Calculated properties

PBEsol predicts that wurtzite Al0.83Sc0.17N with Y on 16.7% of the cation sites (stress-free, one quasi-random Al32Sc8Y8N48 cell) (remark: the same calculation in r2SCAN+rVV10 missed its lab check) has a kt2 (electromechanical coupling) of 18.7 %. r2SCAN gives (Mg, Si)-codoped w-AlN with Mg on 8.33% and Si on 8.33% of cation sites ((0001) film, equibiaxial strain -1%, one SQS realization, cell contents Al40Mg4Si4N48) (remark: the same calculation in r2SCAN+rVV10 missed its lab check) a kt2 (electromechanical coupling) of 4.8 %. HSE06 gives wz-AlN:B (25 at.% of cations) with B in unbroken [0001] columns (σ = 0, Al36B12N48 supercell) (remark: the same calculation in r2SCAN+rVV10 missed its lab check) a kt2 (electromechanical coupling) of 5.1 %. r²SCAN+rVV10 predicts that wurtzite Al0.75Sc0.25N doped with 2.08% In on the cation sites (0 GPa, Al35Sc12InN48 quasirandom supercell, single configuration) (remark: this method missed its lab check) has a kt2 (electromechanical coupling) of 14.9 %. r²SCAN+rVV10 predicts that w-Al0.67Sc0.33N with Ca at 6.25% of the metal sites and charge-balancing vacancies at 2.08% of the N sites (0 GPa, Al29Sc16Ca3N47 quasirandom supercell, single configuration) (remark: this method missed its lab check) has a kt2 (electromechanical coupling) of 19.8 %. r²SCAN+rVV10 gives (Zn, Zr)-codoped w-AlN with Zn on 16.7% and Zr on 16.7% of cation sites ((0001) film, equibiaxial strain -3%, one SQS realization, cell contents Al32Zn8Zr8N48) (remark: this method missed its lab check) a kt2 (electromechanical coupling) of 4.9 %. PBEsol predicts that (Zn, Si)-codoped w-AlN with Zn on 16.7% and Si on 16.7% of cation sites ((0001) film, equibiaxial strain -3%, one SQS realization, cell contents Al32Zn8Si8N48) (remark: the same calculation in r2SCAN+rVV10 missed its lab check) has a kt2 (electromechanical coupling) of 1.6 %. r²SCAN+rVV10 predicts that (Ca, Hf)-codoped w-AlN with Ca on 8.33% and Hf on 8.33% of cation sites ((0001) film, equibiaxial strain 0%, one SQS realization, cell contents Al40Ca4Hf4N48) (remark: this method missed its lab check) has a kt2 (electromechanical coupling) of 9.6 %. LDA predicts that wurtzite GaN doped with 41.7% Sc on the cation sites ((0001) film, equibiaxial strain -3%, one SQS realization, cell contents Ga28Sc20N48) (remark: not checked against measurements) has a kt2 (electromechanical coupling) of 2.9 %. PBEsol predicts that wurtzite GaN doped with 16.7% Sc on the cation sites ((0001) film, equibiaxial strain +2%, one SQS realization, cell contents Ga40Sc8N48) (remark: not checked against measurements) has a kt2 (electromechanical coupling) of 8.3 %. HSE06 predicts that wurtzite GaN doped with 8.33% Gd on the cation sites (0 GPa, Ga44Gd4N48 quasirandom supercell, single configuration) (remark: not checked against measurements) has a kt2 (electromechanical coupling) of 3.0 %. r²SCAN+rVV10 predicts that (Ca, Zr)-codoped w-AlN with Ca on 16.7% and Zr on 16.7% of cation sites ((0001) film, equibiaxial strain -1%, one SQS realization, cell contents Al32Ca8Zr8N48) (remark: this method missed its lab check) has a kt2 (electromechanical coupling) of 8.6 %. LDA predicts that (Be, Sn)-codoped w-AlN with Be on 8.33% and Sn on 8.33% of cation sites (0 GPa, Al40Be4Sn4N48 quasirandom supercell, single configuration) (remark: the same calculation in r2SCAN+rVV10 missed its lab check) has a kt2 (electromechanical coupling) of 8.5 %. r²SCAN+rVV10 gives (Be, Hf)-codoped w-GaN with Be on 25% and Hf on 25% of cation sites (0 GPa, Ga24Be12Hf12N48 quasirandom supercell, single configuration) (remark: not checked against measurements) a kt2 (electromechanical coupling) of 7.0 %. LDA gives wurtzite Zn0.67Mg0.33O doped with 8.33% Ca on the cation sites (0 GPa, Zn28Mg16Ca4O48 quasirandom supercell, single configuration) (remark: not checked against measurements) a kt2 (electromechanical coupling) of 17.1 %. PBEsol gives Hf-doped wurtzite AlN with Hf on 6.25% of cation sites and charge-compensating vacancies on 2.08% of cation sites ((0001) film, equibiaxial strain 0%, one SQS realization, cell contents Al44Hf3N48) (remark: the same calculation in r2SCAN+rVV10 missed its lab check) a kt2 (electromechanical coupling) of 10.3 %. r²SCAN+rVV10 predicts that wurtzite Ga0.75Sc0.25N doped with 2.08% La on the cation sites (0 GPa, Ga35Sc12LaN48 quasirandom supercell, single configuration) (remark: not checked against measurements) has a kt2 (electromechanical coupling) of 7.6 %. LDA gives wurtzite GaN with Lu on 50% of the cation sites (stress-free, one quasi-random Ga24Lu24N48 cell) (remark: not checked against measurements) a kt2 (electromechanical coupling) of 22.2 %. r²SCAN+rVV10 predicts that GaN (wurtzite, P6_3mc) ((0001) growth plane, -2% biaxial strain) (remark: not checked against measurements) has a kt2 (electromechanical coupling) of 0.8 %. HSE06 gives (Zn, W)-codoped w-AlN with Zn on 6.25% and W on 2.08% of cation sites (0 GPa, Al44Zn3WN48 quasirandom supercell, single configuration) (remark: the same calculation in r2SCAN+rVV10 missed its lab check) a kt2 (electromechanical coupling) of 7.0 %. r2SCAN gives wurtzite GaN doped with 41.7% Gd on the cation sites (0 GPa, Ga28Gd20N48 quasirandom supercell, single configuration) (remark: not checked against measurements) a kt2 (electromechanical coupling) of 8.8 %. HSE06 gives wurtzite AlN doped with 4.17% Cr on the cation sites (0 GPa, Al46Cr2N48 quasirandom supercell, single configuration) (remark: the same calculation in r2SCAN+rVV10 missed its lab check) a kt2 (electromechanical coupling) of 8.4 %. LDA predicts that wurtzite GaN doped with 33.3% Sc on the cation sites ((0001) film, equibiaxial strain +3%, one SQS realization, cell contents Ga32Sc16N48) (remark: not checked against measurements) has a kt2 (electromechanical coupling) of 27.0 %. PBEsol gives wurtzite Al0.67Sc0.33N doped with 8.33% Y on the cation sites ((0001) film, equibiaxial strain +3%, one SQS realization, cell contents Al28Sc16Y4N48) (remark: the same calculation in r2SCAN+rVV10 missed its lab check; functionals disagree widely) a kt2 (electromechanical coupling) of 49.0 %.